| Compound | Space group | Functional | Minimum first-shell distance around Ti [Å] | First-shell Ti bond distance (max.) [Å] |
|---|---|---|---|---|
| ZrTi2V6 | C2/m | DFT (PBEsol) | 2.553 | 3.041 |
| monoclinic Ti-Rh-Al compound TiRh₂Al₅ | Cm | r2SCAN meta-GGA | 2.680 | 3.369 |
| TiMo3N4 | P2/m | r2SCAN meta-GGA | 2.135 | 2.149 |